- transition structure for gas-phase O-atom transfer, IrCl(CO)$_{2}$ + N$_{2}$O → IrOCl(CO)$_{2}$ + N$_{2}$, singlet path: ωB97X-D3(BJ) magnitude of the imaginary frequency 674 cm-1, total Hirshfeld charge on the first reactant's atoms -0.04 e
- bare NiSi(010), in the setting Pnma, whose b is the shortest axis, C atom (bonded to H, C and N, and to Ni of the surface) of intact adsorbed pyrrole, coverage 0.89 per nm²: r²SCAN on r²SCAN+rVV10 geometries (remark: the thin slab distorts; the surface is metastable, as it has a lower form) Bader charge of C (ground state) 0.06 e, Bader charge of C (with the core hole, counting its charge) -0.90 e, adsorbate's gain of Bader electrons with the core hole (which overstates the charge transfer) 0.78
- Rh(CH$_{2}$CHCH$_{2}$)(CO) on the Si-terminated RhSi(011) surface (MnP type, axes b < a < c) with a precoverage of 15.2 Si per nm², 1.58 nm² cell: RPBE//rev-vdW-DF2 (remark: the same calculation in rev-vdW-DF2 missed its lab check on clean surfaces; the clean surface was searched harder than the layer) change in adsorption energy from the clean surface (positive if weaker) 0.32 eV
- diamond cubic Si, ($\mathrm{Li_{i}}$–$\mathrm{Au_{Si}}$) defect complex, charge -1, spin 1/2, about C1 symmetry, nucleus: Si with 3 Si at 2.32 to 2.36 Å, 1 Au at 2.41 Å and 1 Li at 2.69 Å, 3.81 Å from the atom with the most spin: DD-PBE0 on HSE06 geometries net spin on the atom (in its Voronoi cell) 0.066 electrons
- Sb at the (10-11)[1-210] symmetric tilt grain boundary in hcp Ru, one solute atom per 0.66 nm²: r2SCAN (remark: only its sign was checked against measurements) Rice-Wang change in the work of separation per solute atom (negative if embrittling) (solute left where the cleavage finds it) -2.69 eV, change in the work of separation per area (solute left where the cleavage finds it) -0.66 J/m²
- alpha-quartz SiO$_{2}$ (P3$_{2}$21), ($\mathrm{P_{Si}}$–$\mathrm{Mg_{Si}}$) defect complex, in its lowest form at each charge: r2SCAN (remark: not checked against measurements) relaxation volume (charge -1, Fermi level at the valence band top) 9.8 Å³, relaxation volume (charge -1, Fermi level at the conduction band bottom) -5.1 Å³, slope of the formation energy with tensile biaxial strain in the (001) plane (charge -1, Fermi level at the valence band top) -55 meV/%, slope of the formation energy with tensile strain under uniaxial stress along [100] (charge -1, Fermi level at the valence band top, minimum over orientations) -56 meV/%, slope of the formation energy with tensile strain under uniaxial stress along [100] (charge -1, Fermi level at the valence band top, maximum over orientations) 26 meV/%
- B3-type AlN with cation-site occupancies of 8.33% Be and 8.33% Si, stress-free, one quasi-random Al40Be4Si4N48 cell: HSE06 on r²SCAN+rVV10 geometries (remark: not checked against measurements) highest filled level relative to the wurtzite phase's (aligned at the anions) 0.00 eV, lowest empty level relative to the wurtzite phase's (aligned at the anions) -1.31 eV
- NiCl2(10-14) with one added NiCl2 unit, reaction NiBr* + Cl* → NiClBr(g) at the added Ni atom (originally bonded to 4 Cl), 1.44 nm² cell: r²SCAN+rVV10 (remark: not checked against measurements) desorption energy of the etch product 1.51 eV
- Be substituting for Ti in amorphous TiB$_{2}$, mean over sites: r2SCAN (remark: a learned potential made the glass) magnetic moment of Be 0 μB, distance from Be to its nearest atom 2.00 Å
- bare Ir(111), surface Ir atom (bonded to H and 9 Ir, and to Si of the adsorbate; 0.1 Å above the adsorbate-free surface's top heavy atom; one of 2 alike) beside reacted SiH2(NMe2)2 (split into C4H12N2Si (on Ir) and 2 × H (on Ir)), coverage 0.98 per nm²: PBEsol ΔSCF on r²SCAN+rVV10 geometries (remark: its lab check passed, but had no case like this; other products may be lower) core-level Ir 4f7/2 binding energy (from the Fermi level, calibrated to one measured line) 60.49 eV, core-level Ir 4f7/2 binding-energy shift (relative to the substrate's own line) -0.32 eV
- oxygen vacancy near the a-SiO$_{2}$/a-InGaZnO$_{4}$ interface, 0.1 Å into the amorphous SiO2 from interface 2: r2SCAN (remark: one site in one model; a metastable level in HSE06; the same calculation in HSE06 missed its lab check) transition level above valence band of amorphous InGaZnO4 (+1/0) 0.47 eV
- transformation of SiF$_{3}$(SiF$_{3}$) plus H$_{2}$O$_{2}$ into SiF$_{3}$(OSiF$_{3}$) plus H$_{2}$O under aqueous conditions, undissociated molecules at 1 mol/L in pure water, no explicit solvent: r²SCAN-D4/SMD//B3LYP-D4 (remark: checked against only a few measurements) Gibbs energy of reaction at 25 °C -578.5 kJ/mol
- MoP (P$\bar{6}$m2), vacancy-mediated migration of titanium, on Mo's site, paired with a vacancy of Mo: RPBE on r²SCAN geometries (remark: not checked against measurements; a structure wasn't relaxed in its final electronic state; a saddle isn't fully relaxed; activation energies built on it missed their lab check) migration barrier (within the (001) plane) 3.83 eV, upper bound on the migration barrier (in all three dimensions) 5.06 eV, top of the highest hop in which the guest moves (above the lowest guest-vacancy pair) 2.77 eV
- hexagonal La$_{2}$O$_{3}$, $\mathrm{Sc_{La}}$, charge +1, spin 1/2, about Cs symmetry, nucleus: La with 7 O at 2.34 to 2.80 Å, 2.8 Å from the atom with the most spin, mean of 2 alike: PBEsol on HSE06 geometries (remark: the isotropic part lacks core polarization) isotropic ¹³⁹La hyperfine coupling a -8.54 MHz, axial ¹³⁹La hyperfine coupling b (A∥ = a + 2b) -0.69 MHz
- one adsorbed F atom on the bare (110) surface of InAs: r²SCAN+rVV10 (remark: not checked against measurements) adsorption energy from the free atom (negative if bound) -3.438 eV
- zinc-blende GaAs (F-43m), As on Ga's site next to a vacancy of Ga, charge -2, spin 1/2, about Cs symmetry, nucleus: Ga with 4 As at 2.45 to 2.46 Å, 10.23 Å from the atom with the most spin, mean of 2 alike: r²SCAN on HSE06 geometries net spin on the atom (in its Voronoi cell) 0.008 electrons
- amorphous Ga-Zn-O with Ga:Zn = 1:5, O atom (bonded to 4 Zn; 2.23 Å from the defect) at an O vacancy holding two H (charge +2; as one H on metal and a hydroxyl; the missing O was bonded to 4 Zn; nearest metals Zn at 1.9 Å, Zn at 1.9 Å, Zn at 2.3 Å, Zn at 2.9 Å and Zn at 3.1 Å): r2SCAN (remark: not checked against measurements; a learned potential made the glass; without the cell's charged background, about 0.2 eV higher per unit of positive charge; with the core hole its sign may differ) initial-state O 1s binding-energy shift (relative to its element's mean in the defect-free film) 0.28 eV, initial-state O 1s binding-energy shift (relative to the same atom without the defect) 0.21 eV
- F-terminated amorphous Al$_{2}$O$_{3}$ (7.2 F nm⁻²), surface Al atom (bonded to F and 4 O, and to I of the adsorbate; 1.9 Å below the adsorbate-free surface's top heavy atom) beside intact adsorbed SiH2I2, coverage 0.90 per nm²: r²SCAN ΔSCF on r²SCAN+rVV10 geometries (remark: its lab check passed, but had no case like this; one small patch, and a learned potential made the glass; the surface is metastable, as it has a lower form; its calibration, in a metal, may not carry over) core-level Al 2p3/2 binding energy (from the vacuum level of the adsorbate-free surface, calibrated to one measured line) 81.78 eV
- amorphous In-Zn oxide (In:Zn = 5:1), In atom (bonded to 5 O; 3.49 Å from the defect) at an O vacancy holding two H (charge +2; as one H on metal and a hydroxyl; the missing O was bonded to 3 In; nearest metals In at 2.0 Å, In at 2.3 Å, In at 2.7 Å, Zn at 2.8 Å and In at 3.5 Å): HSE06 on r²SCAN geometries (remark: such values missed their lab check, which had only other elements; a learned potential made the glass) quadrupole coupling C_Q of ¹¹⁵In -124 MHz
- ordered Ga$_{0.5}$Al$_{0.5}$Sb (P$\bar{4}$m2), $\mathrm{Mn_{Al}}$, an ordered alloy: HSE06 (remark: this method missed its lab check) highest stable charge 0.00 e, lowest stable charge -1 e
- (Bi, Sc) co-substituted perovskite SrTiO$_{3}$ (1 Bi on Sr sites and 1 Sc on Ti sites per 8 formula units), one quasi-random cell, stress-free, space group R3: HSE06 on r²SCAN+rVV10 geometries (remark: not checked against measurements) calculated band gap 3.93 eV
- 4H-SiC, ($\mathrm{H_{i}}$–$\mathrm{C_{i}}$) defect complex, net spin 0 μB at charge +1 and 1 μB at charge 0: r2SCAN (remark: this method missed its lab check) transition level above valence band (+1/0) 0.96 eV, transition level below conduction band (+1/0) 1.64 eV
- Al substituting for Mo at the coincidence interface of tetragonal MoSi$_{2}$(110) with TiN(001), one solute atom per 1.06 nm², matched at 6:12 surface cells, rotated by 1.7°, TiN strained by 2.7% and -3.8%: r2SCAN (remark: this method missed its lab check; an idealized interface, with no sites tried inside the TiN; a lower, rearranged form isn't counted) Rice-Wang change in the work of separation per solute atom (negative if embrittling) (solute on the MoSi2 fracture surface) -1.00 eV, change in the work of separation per area (solute on the MoSi2 fracture surface) -0.15 J/m²
- wurtzite ZnO, $\mathrm{N_{O}}$, charge +1, 2 unpaired electrons, no free-carrier scattering, 1e20 defects/cm³: PBEsol (partly with r²SCAN force constants) + T-matrix and Boltzmann transport (remark: the same calculation in r2SCAN missed its lab check on dopants that give free carriers; the defect's scattering is probably a little low; leaves out scattering by the defect's spin or reorientation; from a small supercell, whose images affect the defect strongly; sensitive to a small gap between the defect's levels) mean phonon-defect scattering rate from the force-constant change alone (1.5 THz) 6.3 ns⁻¹, mean phonon-defect scattering rate from the force-constant change alone (2 THz) 23 ns⁻¹, mean phonon-defect scattering rate from the force-constant change alone (3 THz) 44 ns⁻¹, mean phonon-defect scattering rate from the force-constant change alone (4 THz) 39 ns⁻¹